{"compound": "single Sn adatom on 4H-SiC(0001) with one H bonded to each top Si atom", "method": "r2SCAN+rVV10", "nearest H neighbor distance at the minimum-energy binding site [Å]": 2.07, "adatom z coordinate at its ground-state site, with the clean surface's topmost atom at z = 0 [Å]": 2.05, "Bader partial charge at the energetically preferred site [e]": 0.04, "adatom local spin magnetic moment, magnitude, by Hirshfeld analysis at the energetically most favourable site [Bohr magnetons]": 1.70}